Q: What does ωB97M-V/SMD//B3LYP-D4 with no outer waters give for aqueous [Ge(C4H5O5)(OH)3] (tetrahedral, singlet, ligand bound by 1 alcohol O, protonated at carboxyl O ×2; ligand, in any protonation state: L-malate)?
A: The Wiberg bond order from Ge to the ligand's alcohol O is 0.71, the smallest Wiberg bond order among the Ge–OH bonds is 0.75 and the WBI_max(Ge–OH) is 0.78.